## gas-phase reaction Fe(allyl)2 → Fe(allyl) + allyl
ωB97M-V//PBE0-D3(BJ) results
remark: not checked against measurements; unsure, as CCSD(T) disagrees; a ground state's spin is unsure
BDE at 298 K: 314.2 kJ mol⁻¹
reaction Gibbs energy, ΔrG, at T = 298 K and p = 1 bar: 255 kJ mol⁻¹
reaction Gibbs energy, ΔrG, at T = 500 K and p = 1 bar: 214 kJ mol⁻¹
reaction Gibbs energy, ΔrG, at T = 700 K and p = 1 bar: 174 kJ mol⁻¹

## amorphous Ga2O3, O atom (neighbours Ga at 1.86 Å (which has 5 O), Ga at 1.86 Å (5 O), Ga at 1.90 Å (5 O); H at 2.23 Å; 2.23 Å from the defect) at interstitial H (charge 0; as unbonded H; nearest metals Ga at 2.4 Å, Ga at 2.7 Å, Ga at 2.8 Å, Ga at 2.9 Å and Ga at 3.0 Å)
HSE06 on r²SCAN geometries results
remark: a learned potential made the glass; this form is never the stable one in HSE06
s-projected atomic spin population (PAW sphere): 0.005 electrons
p-electron spin moment of the atom within its PAW sphere: 0.047 electrons